Computed values

Task: estimate the r2SCAN+rVV10 result for a stack of MoSe2, MoSe2 and WSe2 (bottom to top) in AbA BcB AbA stacking (sites labeled bottom to top, uppercase for anions and lowercase for cations, strained to the same lattice parameter) (remark: not checked against measurements).
Answer: fraction of the CBM probability density in layer 2 from the bottom 0.00 % and fraction of the CBM probability density in layer 3 from the bottom 0.00 %